Simulation summary

When Si substituting for Al in delafossite CuAlO2 (space group R-3m) (1 in 7) is calculated with PET-OMat-S (machine-learned potential), the energy of substitution is 2.25 eV. We ran LDA on substitutional tellurium on the antimony site in Ga₂Al₂P₃Sb (space group #160) (substituted fraction x = 1/4) (remark: doubtful) and found that its energy of substitution is -0.11 eV. We ran MACE-MPA-0 (machine-learned potential) on substitutional chromium on the molybdenum site in WMoN₂ (space group #25) (substituted fraction x = 1/8) and found that its energy of substitution is -0.27 eV. When substitutional arsenic on the sulfur site (site 3 of 3) in Mo₄S₃Se₅ (space group #156) (substituted fraction x = 1/9) is calculated with PBE+D3(BJ), the energy of substitution is 1.79 eV. We ran r2SCAN on substitutional aluminum on the silicon site (site 2 of 2) in Si₃GeO₈ (space group #65) (substituted fraction x = 1/6) and found that its energy of substitution is 0.92 eV. We ran PBE+D3(BJ) on substitutional strontium on the barium site in BaSnS₂ (space group #14) (substituted fraction x = 1/8) (remark: doubtful: it includes the strain energy of another functional's geometry) and found that its energy of substitution is 0.04 eV. When substitutional sulfur on the arsenic site (next to 2 Ge and 1 Si) in a sheet of Ge₃Si₃P₄As₂ (substituted fraction x = 1/6) is calculated with PBE (remark: doubtful: it includes the strain energy of another functional's geometry), the energy of substitution is 0.46 eV. We ran MACE-MPA-0 (machine-learned potential) on Ge substituting for In in InAlN2 (space group I-42d) (under +1.2% of biaxial strain in the (001) plane (on the ordered crystal's own axes), 1 in 8) and found that its energy of substitution is -0.09 eV. When substitutional boron on the nitrogen site (site 1 of 3) in Zr₆CN₃ (space group #146) (substituted fraction x = 1/9) is calculated with PBE, the energy of substitution is 2.73 eV. We ran LDA on Sb substituting for Ge (next to 4 Ge) in Ge2Si (space group I-4m2) (1 in 20) and found that its energy of substitution is 0.97 eV. We ran LDA on Br substituting for Te (next to 3 W) in WTiTe4 (space group P-6m2) (1 in 16) (remark: doubtful: it includes the strain energy of another functional's geometry) and found that its energy of substitution is -0.36 eV. When N substituting for O in CuO (space group P63mc) (1 in 18) is calculated with PBEsol, the energy of substitution is 2.39 eV. We ran PBEsol on substitutional magnesium on the indium site in CuPt-ordered InGaAs₂ (space group #160) (substituted fraction x = 1/7) (remark: doubtful) and found that its energy of substitution is 0.10 eV. When an iron substitutional in Cu (substituted fraction x = 1/27) is calculated with PET-OMat-S (machine-learned potential), the energy of substitution is 0.74 eV. When substitutional silicon on the aluminum site (next to 11 Al, 2 Cu and 2 Ir) in IrPtCu₂Al₈ (space group #21) (substituted fraction x = 1/24) is calculated with PBE, the energy of substitution is 0.37 eV. We ran PET-OMat-S (machine-learned potential) on a nitrogen substitutional in cubic diamond (C) (substituted fraction x = 1/54) and found that its energy of substitution is 0.69 eV. We ran PET-OMat-S+D3(BJ) (machine-learned potential) on substitutional germanium on the phosphorus site (next to 4 Nb and 2 Ta) in TaNbP₂ (space group #44) (substituted fraction x = 1/18) and found that its energy of substitution is 1.89 eV. We ran PBE on substitutional copper on the cobalt site in CoNi₂Si₆ (space group #164) (substituted fraction x = 1/4) (remark: doubtful) and found that its energy of substitution is 2.32 eV. When substitutional tin on the antimony site (site 1 of 3) in a sheet of BiSb₃Se₂Te₄ (substituted fraction x = 1/6) is calculated with PET-OMat-S (machine-learned potential), the energy of substitution is -0.19 eV. We ran PET-OMat-S (machine-learned potential) on substitutional vanadium on the titanium site (next to 4 C and 2 N) in Ti₄C₃N (space group #221) (substituted fraction x = 1/16) and found that its energy of substitution is 1.13 eV. When substitutional tellurium on the phosphorus site in ZnSnP₂ (space group #115) (substituted fraction x = 1/16) is calculated with PBEsol (remark: doubtful: it includes the strain energy of another functional's geometry), the energy of substitution is 0.73 eV. When S substituting for N (site 4 of 4) in alpha-Si3N4 (space group P31c) (1 in 16) is calculated with SevenNet-l3i5 (machine-learned potential), the energy of substitution is 2.74 eV. We ran PBEsol on substitutional silicon on the arsenic site in Tl₃AsS₃ (space group #160) (substituted fraction x = 1/4) and found that its energy of substitution is -0.25 eV. When substitutional copper on the ruthenium site in LaRu₂P₂ (space group #139) (substituted fraction x = 1/10) is calculated with PBEsol, the energy of substitution is 1.54 eV. We ran vdW-DF-cx on substitutional iron on the niobium site in NbWS₄ (space group #160) (substituted fraction x = 1/4) (remark: doubtful: it includes the strain energy of another functional's geometry) and found that its energy of substitution is 1.58 eV. When substitutional antimony on the selenium site in ZrSeTe (space group #187) (substituted fraction x = 1/8) is calculated with PBE+D3(BJ), the energy of substitution is 1.81 eV. When substitutional zinc on the aluminum site in Ga₂AlPAs₂ (space group #119) (substituted fraction x = 1/5) is calculated with rev-vdW-DF2 (remark: doubtful: it includes the strain energy of another functional's geometry), the energy of substitution is 1.28 eV. When substitutional antimony on the tin site in Si₄Ge₃Sn (space group #1) (substituted fraction x = 1/4) is calculated with MACE-MPA-0 (machine-learned potential), the energy of substitution is 0.14 eV. We ran SevenNet-l3i5+D3(BJ) (machine-learned potential) on substitutional bromine on the selenium site (site 2 of 2) in WSSe (space group #187) (substituted fraction x = 1/16) and found that its energy of substitution is 0.30 eV. When substitutional zinc on the aluminum site in chalcopyrite GaAlP₂ (substituted fraction x = 1/8) is calculated with PET-OMat-S (machine-learned potential), the energy of substitution is 1.09 eV. When substitutional tellurium on the selenium site in Li₄SrSe₂Br₂ (space group #123) (substituted fraction x = 1/8) is calculated with MACE-MPA-0 (machine-learned potential), the energy of substitution is 0.64 eV. We ran PET-MAD-S 1.6 (machine-learned potential) on substitutional tin on the silicon site in CaF2-type NiSi₂ (substituted fraction x = 1/16) and found that its energy of substitution is 1.56 eV.